DFT results

Crystal, Space group, Case, Method, Remark, Result
HfNbC2, Imma, -, PBE, -, "near-Fermi-level density of states (DOS, window half-width ≈ 0.4 eV) 0.305 states/eV per atom; energy relative to the P4/mmm ordering -8.699 meV atom⁻¹"
vanadium ditelluride, -, "free-standing 2D crystal, lattice parameters set to CrTe2 values", PBEsol, -, "near-Fermi-level density of states (DOS, window half-width ≈ 0.4 eV) 0.819 states/eV per atom; largest on-site spin moment 0.951 μB"
Au2Ag7Sn3, Amm2, -, r²SCAN, doubtful, "near-Fermi-level density of states (DOS, window half-width ≈ 0.4 eV) 0.274 states/eV per atom"
VSi5C6, P-4m2, pressurized to 5 GPa, PBEsol, -, "near-Fermi-level density of states (DOS, window half-width ≈ 0.4 eV) 0.189 states/eV per atom"
chromium nitride, I4/mmm, -, revPBE, doubtful, "near-Fermi-level density of states (DOS, window half-width ≈ 0.4 eV) 0.516 states/eV per atom"
Li4Fe3NiO8, R-3m, -2.4% (0001) biaxial strain, PBEsol, -, "near-Fermi-level density of states (DOS, window half-width ≈ 0.4 eV) 0.614 states/eV per atom; spin polarization ratio near the Fermi energy -59.01 %; mean in-plane stress (negative in compression) -8.810 GPa"
Co3Ni2Si10, C2/m, -, SCAN, -, "near-Fermi-level density of states (DOS, window half-width ≈ 0.4 eV) 0.205 states/eV per atom"
Fe3CoPd4Ni4, Pmm2, -, r²SCAN, -, "near-Fermi-level density of states (DOS, window half-width ≈ 0.4 eV) 0.594 states/eV per atom; spin polarization ratio near the Fermi energy -56.32 %; largest on-site spin moment 3.408 μB"
CdMnSSe, R3m, +2% biaxial strain in the (0001) plane, PBEsol, -, "near-Fermi-level density of states (DOS, window half-width ≈ 0.4 eV) 0.137 states/eV per atom; largest on-site spin moment 4.176 μB; energy difference ΔE with respect to the unstrained lattice 5.374 meV atom⁻¹; mean in-plane stress (negative in compression) 2.258 GPa"
ordered VS1.5Se0.5, P-6m2, lattice parameters set to Mo2S3Se values, PBE+D3(BJ), -, "near-Fermi-level density of states (DOS, window half-width ≈ 0.4 eV) 0.477 states/eV per atom; spin polarization ratio near the Fermi energy -12.25 %; largest on-site spin moment 0.794 μB"
Ba4Mg2In2Si3Ge, Fmm2, "under uniaxial strain of +1% in the [001] direction, other dimensions fixed", optB88-vdW, -, "near-Fermi-level density of states (DOS, window half-width ≈ 0.4 eV) 0.454 states/eV per atom"
Ge2InSbTe5, P3m1, -, rev-vdW-DF2, -, "near-Fermi-level density of states (DOS, window half-width ≈ 0.4 eV) 0.329 states/eV per atom"
ScInBN3, P-3m1, -, PBE, doubtful, "near-Fermi-level density of states (DOS, window half-width ≈ 0.4 eV) 0.197 states/eV per atom"
NbTi3O8, C2/m, -, LDA, doubtful, "near-Fermi-level density of states (DOS, window half-width ≈ 0.4 eV) 0.362 states/eV per atom"
TaWMo2Se8, Cm, "under uniaxial strain of +2.25% in the [010] direction, other dimensions fixed", PBE+D3(BJ), doubtful, "near-Fermi-level density of states (DOS, window half-width ≈ 0.4 eV) 0.269 states/eV per atom"
NbMo2TaS8, P-6m2, -, LDA, doubtful, "near-Fermi-level density of states (DOS, window half-width ≈ 0.4 eV) 0.341 states/eV per atom"